trigonal BaCaCdCl₆ (P3̄1c); r2SCAN+rVV10; closest Cd–Cl contact distance 2.63 Å; closest Ca–Cl contact distance 2.72 Å; closest Ba–Cl contact distance 3.07 Å
tetragonal BaMg₆Ag₂ (P4/mmm); DFT (r2SCAN); ΔEf -0.12 eV atom⁻¹
cubic HfCoZnAl (F4̄3m); DFT (r2SCAN); hafnium 5d occupation number per atom 3.6; centroid of the occupied Hf 5d PDOS (EF = 0) -2.76 eV; cobalt 3d occupation number per atom 7.9; centroid of the occupied Co 3d PDOS (EF = 0) -2.10 eV; zinc 3d occupation number per atom 9.9; centroid of the occupied Zn 3d PDOS (EF = 0) -8.14 eV
triclinic (C₄H₆O₂N₂)(C₄H₄O₄) (P1̄); r2SCAN+rVV10; Vzz at the N nucleus -6.87 ×10²¹ V/m²; nitrogen electric field gradient (EFG) asymmetry parameter 0.44; magnitude of the N quadrupole coupling constant 3.39 MHz; highest N NQR frequency 2.92 MHz
orthorhombic Y₇AuS₅ (Cmcm); DFT (r2SCAN); mean Bader charge on yttrium atoms 1.61 e; mean Bader charge on gold atoms -2.67 e; mean Bader charge on sulfur atoms -1.73 e
Cs2KAlBi2 (Ibam); r2SCAN+rVV10; hole effective mass along [001] 0.66 mₑ; hole effective mass along [100] 1.2 mₑ; hole mass along the b-axis 4.5 mₑ
monoclinic RbKBeBr₄ (P2₁/m); r2SCAN+rVV10; formation energy relative to the convex hull 0.0 meV/atom; cohesion energy 3.34 eV atom⁻¹; calculated density 3.52 g cm⁻³
monoclinic Tl₃Ac₂BiS₆ (C2/m); r2SCAN+rVV10; calculated E_gap 1.62 eV